Computed values

| formula | space group | case | method | remark | result |
|---|---|---|---|---|---|
| molybdenum | Im3̄m | substitutional Ta on the Mo site at the 1/2⟨111⟩ edge dislocation, b = 1/2⟨111⟩, ξ ∥ ⟨112⟩, (110) glide plane, defect repeated periodically every 7.7 Å along the line | RPBE on PBEsol geometries | the same calculation in r2SCAN missed its lab check in other metals | defect–dislocation binding energy, positive for attraction 0.22 eV |
| one Ag adatom at the triangular-microfaceted B step of the Cu(111) surface | - | - | r2SCAN+rVV10 | this method missed its lab check on barriers | upper-terrace diffusion barrier (hopping) 0.040 eV; diffusion barrier for hopping along the lower step edge 0.302 eV; hopping barrier for interlayer transport down the step, measured from the upper-edge site 0.448 eV; ESB for a descending hop (descent transition state relative to terrace transition state) 0.416 eV; step-down diffusion barrier via atomic exchange, relative to the upper-edge site 0.292 eV; EES (exchange), descent saddle relative to terrace saddle 0.260 eV |